| Crystal | Theory | Remark | 0 K thermochemical limit for the reaction [eV] |
|---|---|---|---|
| electron-impact cracking of SiHClI gas to SiHCl⁺ + I + 2e⁻ | PBE0-D3(BJ)//ωB97X-D3(BJ) | not checked against measurements | 11.15 |